Calculated properties

La12Mn3Al4Se28 (P1, #1)
functional: r²SCAN+rVV10 shifted to the HSE06 gap
refractive index at long wavelengths: 2.90
electronic permittivity: 8.38
refractive index at 589 nm: 2.90
birefringence at long wavelengths: 0.119
birefringence at 589 nm: 0.091
onset of direct absorption at 1 per μm: 0.73 eV

AgZnF3 (R-3c, #167)
functional: r²SCAN shifted to the HSE06 gap
refractive index at long wavelengths: 1.64
electronic permittivity: 2.68
refractive index at 589 nm: 1.65
birefringence at long wavelengths: 0.000
birefringence at 589 nm: 0.001
Abbe number: 54

C9H14Br5Cu2N (P-1)
functional: r²SCAN+rVV10 shifted to the HSE06 gap
refractive index at long wavelengths: 1.98
electronic permittivity: 3.92
refractive index at 589 nm: 1.63
birefringence at long wavelengths: 0.569
birefringence at 589 nm: 1.178
onset of direct absorption at 1 per μm: 1.99 eV

SrCd(SO4)2 (P-3, #147)
functional: r²SCAN shifted to the HSE06 gap
refractive index at long wavelengths: 1.63
electronic permittivity: 2.66
refractive index at 589 nm: 1.64
birefringence at long wavelengths: 0.025
birefringence at 589 nm: 0.027
Abbe number: 74

Li2MgVO4 (P2/m)
functional: r²SCAN+U shifted to the HSE06 gap
refractive index at long wavelengths: 1.99
electronic permittivity: 3.97
refractive index at 589 nm: 2.05
birefringence at long wavelengths: 0.267
birefringence at 589 nm: 0.302
Abbe number: 25

Ca3In2O6 (Pmc21, #26)
functional: r²SCAN shifted to the HSE06 gap
refractive index at long wavelengths: 1.91
electronic permittivity: 3.66
refractive index at 589 nm: 1.95
birefringence at long wavelengths: 0.034
birefringence at 589 nm: 0.034
Abbe number: 33

YCrWO6 (P-31c, #163)
functional: r²SCAN+U shifted to the HSE06 gap
refractive index at long wavelengths: 2.12
electronic permittivity: 4.51
refractive index at 589 nm: 2.19
birefringence at long wavelengths: 0.093
birefringence at 589 nm: 0.102
Abbe number: 24

hexaborane (Cmc21, #36)
functional: r²SCAN+rVV10 shifted to the HSE06 gap
refractive index at long wavelengths: 1.72
electronic permittivity: 2.95
refractive index at 589 nm: 1.75
birefringence at long wavelengths: 0.066
birefringence at 589 nm: 0.078
Abbe number: 34

Mg3AsN (P4/mbm, #127)
functional: r²SCAN shifted to the HSE06 gap
refractive index at long wavelengths: 2.88
electronic permittivity: 8.31
refractive index at 589 nm: 3.25
birefringence at long wavelengths: 0.008
birefringence at 589 nm: 0.008
onset of direct absorption at 1 per μm: 2.30 eV

ScCrO3 (P213)
functional: r²SCAN+U shifted to the HSE06 gap
refractive index at long wavelengths: 2.10
electronic permittivity: 4.42
refractive index at 589 nm: 2.15
Abbe number: 31
onset of direct absorption at 1 per μm: 4.50 eV
calculated onset above band gap: 0.02 eV

NH4AlCl4 (I41/a, #88)
functional: r²SCAN+rVV10 shifted to the HSE06 gap
refractive index at long wavelengths: 1.61
electronic permittivity: 2.60
refractive index at 589 nm: 1.63
birefringence at long wavelengths: 0.018
birefringence at 589 nm: 0.019
Abbe number: 53

Na4U3MoN8 (R-3m, #166)
functional: r²SCAN shifted to the HSE06 gap
refractive index at long wavelengths: 2.89
electronic permittivity: 8.38
refractive index at 589 nm: 2.50
birefringence at long wavelengths: 1.054
birefringence at 589 nm: 0.569
onset of direct absorption at 1 per μm: 1.57 eV